DFT results

With HSE12, we obtain for the (010) surface of Mg3Zn3S5Se (Cm) (17.7 Å film) (remark: doubtful: it includes the strain energy of another functional's geometry) a surface formation energy of 0.5 J/m².
With HISS, we obtain for the (010) surface of MgZn3SeTe3 (Cm) (10.7 Å film) (remark: doubtful: it includes the strain energy of another functional's geometry) a surface formation energy of 0.3 J/m².
Calculations on orthorhombic RuHfSi(010) surface (Pnma) (4.0 Å thick layer) with vdW-DF-cx (remark: doubtful: it includes the strain energy of another functional's geometry) yield a surface formation energy of 2.7 J/m².
Calculations on tetragonal AlIr2ZrCa(100) surface (I-4m2) (4.2 Å thick layer) with DFT (LDA) (remark: doubtful: it includes the strain energy of another functional's geometry) yield a surface formation energy of 1.7 J/m².